First-principles data

Q: What does PBEsol+D3(BJ) give for the (001) surface of NaMgF3 (Pnma) (10.7 Å film) (remark: doubtful: it includes the strain energy of another functional's geometry)?
A: The E_surf is 0.9 J/m^2.

Task: estimate the DFT-PBE result for MgPbSSe(11-20) surface (R3m, No. 160) (t_film = 4.0 Å).
Answer: E_surf 0.2 J/m^2

Q: What does PET-OMat-S (machine-learned potential) give for the (100) surface of CoAuSi2 (Pmn21) (5.2 Å film)?
A: The E_surf is 1.2 J/m^2.

Q: What does MEAM (force field) give for PdNi(11-20) surface (R-3m, No. 166) (t_film = 5.4 Å)?
A: The E_surf is 1.7 J/m^2.

Task: estimate the DFT-PBE result for the (110) surface of SrHg (Pm-3m) (14.2 Å film).
Answer: E_surf 0.5 J/m^2

Q: What does DFT-PBE give for zinc-blende AlAs(110) surface (t_film = 8.0 Å)?
A: The E_surf is 0.7 J/m^2.

Q: What does DFT-PBE give for IrCu(110) surface (P4/mmm, No. 123) (t_film = 15.0 Å) (remark: doubtful: it includes the strain energy of another functional's geometry)?
A: The E_surf is 2.1 J/m^2.

Q: What does LAK give for Al3AsSb2(11-20) surface (P3m1, No. 156) (t_film = 10.6 Å) (remark: doubtful: it includes the strain energy of another functional's geometry)?
A: The E_surf is 0.7 J/m^2.

Q: What does MACE-MPA-0+D3(BJ) (machine-learned potential) give for full-Heusler NbFe2Al(110) surface (Fm-3m, No. 225) (t_film = 10.5 Å)?
A: The E_surf is 2.7 J/m^2.

Task: estimate the DFT (LDA) result for tetragonal Fe2As(100) surface (t_film = 3.7 Å) (remark: doubtful: it includes the strain energy of another functional's geometry).
Answer: E_surf 1.7 J/m^2

Q: What does PET-OMAD-S (machine-learned potential) give for β-Ga2Se3(010) surface (t_film = 17.5 Å)?
A: The E_surf is 0.4 J/m^2.

Task: estimate the DFT-PBEsol result for Zr3CN2(10-10) surface (P-3m1, No. 164) (t_film = 11.3 Å).
Answer: E_surf 2.9 J/m^2

Q: What does DFT (r2SCAN) give for L12-ordered Au3Cu(111) surface (t_film = 9.2 Å)?
A: The E_surf is 1.0 J/m^2.

Q: What does DFT-PBE give for the (010) surface of HfZrO4 (P21/m) (5.4 Å film) (remark: doubtful: it includes the strain energy of another functional's geometry)?
A: The E_surf is 1.5 J/m^2.

Task: estimate the DFT-PBE result for the (010) surface of CdHg4Se4Te (Imm2) (4.5 Å film).
Answer: E_surf 0.1 J/m^2

Task: estimate the PET-OMat-S (machine-learned potential) result for hexagonal GeO2(0001) surface (t_film = 7.6 Å).
Answer: E_surf 0.8 J/m^2

Q: What does PET-OMat-S (machine-learned potential) give for the (11-20) surface of BaSrZnAs2 (P3m1) (6.6 Å film)?
A: The E_surf is 0.3 J/m^2.

Q: What does rigid-ion Morse (force field) give for Ba3Sc2O6(101) surface (I4/mmm, No. 139) (t_film = 4.0 Å)?
A: The E_surf is 0.9 J/m^2.

Q: What does DFT (r2SCAN) give for ZrTi2C3(10-10) surface (P-3m1, No. 164) (t_film = 11.0 Å) (remark: doubtful: it includes the strain energy of another functional's geometry)?
A: The E_surf is 4.1 J/m^2.

Q: What does MACE-MPA-0 (machine-learned potential) give for NiAgCu2(110) surface (P4mm, No. 99) (t_film = 3.8 Å)?
A: The E_surf is 1.2 J/m^2.

Task: estimate the DFT-PBEsol result for Zr2CS MAX phase(11-20) surface (P6_3/mmc, No. 194) (t_film = 5.1 Å).
Answer: E_surf 2.4 J/m^2

Q: What does DFT (r2SCAN) give for alpha-quartz SiO2(0001) surface (P3_221, No. 154) (t_film = 16.3 Å)?
A: The E_surf is 2.6 J/m^2.
Measurements on SiO2 (quartz, P3121) find a mean surface energy of 0.78 J/m² (powder).

Q: What does DFT (LDA) give for Fe2CoPt(010) surface (Immm, No. 71) (t_film = 6.4 Å) (remark: doubtful: it includes the strain energy of another functional's geometry)?
A: The E_surf is 2.4 J/m^2.

Q: What does DFT-PBEsol give for the (10-10) surface of Al2Cu (P-3m1) (12.3 Å film)?
A: The E_surf is 1.3 J/m^2.